Al2CuNiRu2 (P4mm), under 5 GPa pressure by WC -> density of states within about 0.4 eV of the Fermi energy 0.844 states/eV per atom